Co3Al2 (P4/mmm) was studied in PBEsol, where its calculated band gap equals 0.00 eV. Within r2SCAN, hexagonal diamond Si (P63/mmc) is found to have an elastic constant C33 of 228.4 GPa, an elastic constant C44 of 54.11 GPa, a Poisson's ratio (Hill average) of 0.215, a Vickers hardness (empirical estimate) of 10.34 GPa, a longitudinal speed of sound in a polycrystal of 9.021 km/s and a transverse speed of sound in a polycrystal of 5.434 km/s. In the lab, Si (Fd-3m) shows a microindentation hardness of 1150 kgf/mm², or 11.28 GPa, a longitudinal speed of sound of 9.1 km/s and a transverse speed of sound of 5.41 km/s. In the lab, Si (phase not stated) shows a Poisson's ratio of 0.22 (isotropic average).